formula, space group, method, remark, highest magnetic moment on any atom [Bohr magnetons], saturation magnetisation μ_0M_s [T], absolute value of the spin polarization at EF [%], FM stabilisation energy against the most favourable competing order [meV per magnetic atom]
Mg2Fe3Si3N8, C2, r²SCAN, the magnetic order is undecided, 3.27, 0.27, 100, -324